* PdCoV2 (space group P4/mmm), silver-on-palladium substitution (Ag_Pd), 1 in every 8 substituted: HISS density of states within about 0.4 eV of the Fermi level 0.607 states/eV per atom
* CaLa4Se5 (space group I4/m), Cl substituting for Se (next to 1 Ca and 5 La), 1 in 15: r2SCAN+D3(BJ) density of states within about 0.4 eV of the Fermi level 0.523 states/eV per atom
* ZrRuCoGa (space group F-43m): WC density of states within about 0.4 eV of the Fermi level 0.298 states/eV per atom
* AlSc2Y (space group P4/mmm), lanthanum-on-yttrium substitution (LaY), 1 in every 8 substituted: OFR2 density of states within about 0.4 eV of the Fermi level 1.226 states/eV per atom
* In4Au4Ag5Ni3 (space group P-43m): TPSS density of states within about 0.4 eV of the Fermi level 0.409 states/eV per atom
* NiCo2Ta (space group P4/mmm), neutral nickel-on-tantalum antisite defect (NiTa), 32 atoms per supercell: GGA-PBEsol density of states within about 0.4 eV of the Fermi level 0.877 states/eV per atom, spin polarisation near the Fermi level -46.55 %, net spin moment of the cell 10.72 μB, largest spin moment on one atom 0.860 μB
* TiWCo3Al3 (space group P-4m2), Ni substituting for Co (next to 4 Al, 4 Co and 4 W), 1 in 12: HISS density of states within about 0.4 eV of the Fermi level 0.239 states/eV per atom, spin polarisation near the Fermi level -20.15 %, net spin moment of the cell 26.71 μB, largest spin moment on one atom 2.303 μB
* α-cobalt (space group P63/mmc), hafnium at a substitutional site (HfCo), 1 in every 36 substituted: DFT-LDA density of states within about 0.4 eV of the Fermi level 1.170 states/eV per atom, spin polarisation near the Fermi level -36.87 %, largest spin moment on one atom 1.612 μB
* rutile-type ruthenium dioxide, palladium-on-ruthenium substitution (PdRu), 1 in every 8 substituted: GGA-PBEsol density of states within about 0.4 eV of the Fermi level 0.581 states/eV per atom
* MoW2SnS8 (space group Pmm2), phosphorus-on-sulfur substitution (PS) (next to 1 Mo and 2 W), 1 in every 16 substituted: r2SCAN meta-GGA density of states within about 0.4 eV of the Fermi level 0.268 states/eV per atom
* In4Zn3AgBa2 (space group C222), aluminum-on-indium substitution (AlIn) (site 2 of 3), 1 in every 12 substituted: GGA-PBEsol density of states within about 0.4 eV of the Fermi level 0.535 states/eV per atom
* Pd2Te3 (space group C2/m): OFR2 density of states within about 0.4 eV of the Fermi level 0.422 states/eV per atom
* VMo3S3Se5 (space group P3m1): r2SCAN+D3(BJ) density of states within about 0.4 eV of the Fermi level 0.191 states/eV per atom, spin polarisation near the Fermi level -18.21 %, largest spin moment on one atom 1.012 μB
* PtIrTiMg (space group I-4m2), palladium-on-platinum substitution (PdPt), 1 in every 8 substituted: r2SCAN meta-GGA (remark: doubtful: the average over energy may be far from the value at the Fermi level itself, and can even change the other way) density of states within about 0.4 eV of the Fermi level 0.339 states/eV per atom
* Ti2MnPt2CuAl2 (space group P-4m2), neutral Pt vacancy (site 2 of 2), 32-atom cell: HISS density of states within about 0.4 eV of the Fermi level 0.271 states/eV per atom
* PtRh2Nb (space group P4/mmm): r2SCAN meta-GGA density of states within about 0.4 eV of the Fermi level 0.559 states/eV per atom
* Pd3SbO8 (space group R-3m): OFR2 density of states within about 0.4 eV of the Fermi level 0.475 states/eV per atom
* Pt8LaCa3 (space group P1), neutral calcium vacancy (VCa) (next to 3 Ca, 1 La and 12 Pt), 36 atoms per supercell: HSE06 hybrid DFT density of states within about 0.4 eV of the Fermi level 0.480 states/eV per atom
* Sn3AuPd4Ba2 (space group P-4m2), neutral gold vacancy (VAu), 40 atoms per supercell: HSE06 hybrid DFT density of states within about 0.4 eV of the Fermi level 0.451 states/eV per atom
* Ga5InAg (space group P4/mmm): r2SCAN meta-GGA density of states within about 0.4 eV of the Fermi level 0.338 states/eV per atom
* Cu2CrV6Ti6 (space group Fmmm): optPBE-vdW density of states within about 0.4 eV of the Fermi level 1.342 states/eV per atom
* Ge3SiC (space group Cm): GGA-PBEsol density of states within about 0.4 eV of the Fermi level 0.078 states/eV per atom
* Sr4PtPd5P6 (space group Immm), neutral Sr interstitial, 32-atom cell: GGA-PBEsol density of states within about 0.4 eV of the Fermi level 0.350 states/eV per atom
* CuMnBr6 (space group C2/m): rVV10 (remark: doubtful: the cells may differ in a second way, such as a distortion that only some of them made, so their differences needn't come from the stated change) density of states within about 0.4 eV of the Fermi level 0.569 states/eV per atom, spin polarisation near the Fermi level 32.74 %
* Ti5Sn3 (space group P63/mcm), K substituting for Ti (15-fold site), 1 in 20: r2SCAN+SOC density of states within about 0.4 eV of the Fermi level 0.831 states/eV per atom
* Nb2HfCN2 (space group I4mm): BEEF-vdW density of states within about 0.4 eV of the Fermi level 0.300 states/eV per atom
* tetragonal CuSrO2, lead-on-strontium substitution (PbSr), 1 in every 8 substituted: DFT-LDA density of states within about 0.4 eV of the Fermi level 0.288 states/eV per atom
* Ga5Ti2 (space group P4/mbm): HSE06 hybrid DFT density of states within about 0.4 eV of the Fermi level 0.436 states/eV per atom
* IrMg3Ca2 (space group P63/mmc), sodium-on-calcium substitution (NaCa), 1 in every 12 substituted: vdW-DF density of states within about 0.4 eV of the Fermi level 0.559 states/eV per atom
* Al2Pt2FeMnTi2 (space group P-4m2), neutral aluminum-on-titanium antisite defect (AlTi), 32 atoms per supercell: r2SCAN meta-GGA density of states within about 0.4 eV of the Fermi level 0.442 states/eV per atom, spin polarisation near the Fermi level 0.27 %, net spin moment of the cell 14.78 μB, largest spin moment on one atom 3.957 μB
* Ca2MgPt4Al3 (space group P-4m2), In substituting for Mg, 1 in 4: vdW-DF2 density of states within about 0.4 eV of the Fermi level 0.492 states/eV per atom
* NbMo3S4Se4 (space group Pmm2), Te substituting for Se (next to 3 Mo), 1 in 8: HSE06+D3(BJ) density of states within about 0.4 eV of the Fermi level 0.238 states/eV per atom